Calculated properties

Ca2TeCl2(11-20) surface (#164), d_slab = 9.0 Å by HSE03 -> ionization energy 5.13 eV
PbTe(11-20) surface (#194), d_slab = 9.0 Å by HSE06 hybrid DFT -> ionization energy 4.80 eV; vs expt.: PbTe (Fm-3m): ionisation energy 5 eV (photoemission threshold)
InAl4AsSb4(11-20) surface (#160), d_slab = 8.7 Å by DFT (PBEsol) -> ionization energy 4.92 eV
Ti2N2S(010) surface (#36), d_slab = 8.9 Å by optB88-vdW -> ionization energy 5.94 eV
BeHgZnS3(100) surface (#44), d_slab = 5.6 Å by HSE06 hybrid DFT -> ionization energy 6.14 eV
ThNI (#129), two-dimensional crystal, 3 ML by rev-vdW-DF2 -> ionization energy 6.10 eV
U2SbN2(101) surface (#139), d_slab = 7.3 Å by HSE06 hybrid DFT -> ionization energy 2.57 eV
RbNaMgO2(001) surface (#15), d_slab = 4.6 Å by DFT (PBEsol) -> ionization energy 3.31 eV
HfO2 (Pca21), (110) surface, 3.6 Å film by r2SCAN meta-GGA -> ionization energy 6.65 eV
BiSF (#62), two-dimensional crystal, 2 ML by DFT-LDA -> ionization energy 6.27 eV
In2Ga2S3Se (#8), two-dimensional crystal, 2 ML by SCAN (remark: doubtful) -> ionization energy 6.26 eV
NaAsS2(001) surface (#15), d_slab = 5.5 Å by rev-vdW-DF2 -> ionization energy 5.41 eV